Crystal & System & Theory & Remark & Bond length Zn-F [Å] & Shortest bond length Zn-O [Å] & Longest bond length Zn-O [Å] & Bond length Zn-O (to the adsorbate) [Å] \\
\hline
fluorinated ZnO(10-10) (wurtzite) with F at 11.9 per nm² & surface Zn atom (bonded to 2 F and 2 O, and to O of the adsorbate; 1.0 Å below the adsorbate-free surface's top heavy atom) beside reacted hexafluoroacetylacetone (enol) (split into C5HF6O2 (on Zn) and H (on O)), adsorbate coverage of 0.75 per nm² & r2SCAN+rVV10 & the surface is metastable, as it has a lower form; other products may be lower & 1.94 & 2.07 & 2.15 & 2.13 \\